Calculated properties

compound; space group; system; theory; remark; result
α-alumina; R-3c; O-site H; DD-RSH-CAM; "the carriers may be the host's own; a charge may not be stable; the host's gap may be too wide; this method missed its lab check"; "transition level ε(0/1+) measured from the VBM 8.35 eV; donor ionization energy (0/1+) 1.63 eV; acceptor ionization energy (1−/0) 8.42 eV; transition level ε(1−/0) measured down from the CBM 1.56 eV"
a-InGaZnO (In:Ga:Zn = 3:1:2); -; "O atom (bonded to 2 In and 2 Zn; 2.90 Å from the defect) at interstitial H (charge -1; as a hydroxyl; nearest metals Zn at 2.3 Å, Zn at 2.5 Å, In at 2.6 Å, In at 2.6 Å and In at 2.9 Å)"; DFT (r2SCAN); "such values missed their lab check; a learned potential made the glass; it may ionize in a larger cell; metals trap two of the electrons, and in HSE06 such forms are almost never as stable as charge +1"; "NQCC C_Q for ¹⁷O -2.06 MHz; ηQ 0.06"
gaseous SiH3CH2SiH2Me; -; name: 1,3-disilabutane; binary-encounter-Bethe (BEB) theory on Hartree-Fock orbitals with an ωB97M-V threshold; not checked against measurements; electron energy at which the ionization cross section peaks 66 eV
β-silicon nitride; -; Si-site Ir, M_tot = 0 μ_B at q = -3, M_tot = 1 μ_B at q = -4; DFT (r2SCAN); "an unsure charge correction; such energies were too low in their lab check"; "vertical emission energy for recombination of a conduction band electron with the defect in charge state -3 0.17 eV; vertical absorption energy for exciting an electron from the defect at charge -4 to the conduction band 2.31 eV; Eem for hole capture at q = -4 (vertical, if radiative) 2.68 eV; vertical photoionization energy for hole emission from charge state -3 4.82 eV"